First-principles data

| compound | theory | remark | Si-I distance in the transition state (breaking bond) [Å] | magnitude of the transition state's imaginary frequency (rigid slab) [cm-1] | net Bader charge on the adsorbate in the transition state [e] | zero-point correction to the forward barrier [eV] |
|---|---|---|---|---|---|---|
| SiF2I_ads → SiF2_ads + I_ads on silicon-terminated Mo5Si3(110) | rev-vdW-DF2 | - | 2.69 | 31 | -0.38 | -0.01 |
| dissociation of surface-bound SiI3OCH(CH2N(CH3)2)(CH3) into surface-bound SiI2OCH(CH2N(CH3)2)(CH3) and I on Ni/Si-terminated NiSi(010) (axes b < a < c) | rev-vdW-DF2 | it probably has a faster way to split | 2.76 | 40 | -0.35 | -0.02 |